Computed values

NaSbN2 (I-42d, tetragonal) / DFT-r2SCAN / calculated density: 4.59 g/cm³